amorphous InGaZnO$_4$ with a low mass density of 5.24 g cm⁻³, H atom (neighbours Zn at 1.69 Å (which has 4 O), In at 2.18 Å (5 O); nearest O at 2.27 and 2.44 Å) with the most spin in its sphere at interstitial H (charge 0; as H on metal; nearest metals Zn at 1.7 Å, In at 2.2 Å, Zn at 2.5 Å, Ga at 2.8 Å and In at 3.1 Å); r2SCAN (remark: a learned potential made the glass; the structure isn't a minimum in HSE06; this form is never the stable one in HSE06); isotropic ¹H HFCC: 713 MHz; principal ¹H hyperfine coupling constant of least magnitude: 710 MHz; principal ¹H hyperfine coupling constant of intermediate magnitude: 714 MHz; A$_{max}$(¹H) (hyperfine principal value of largest magnitude): 717 MHz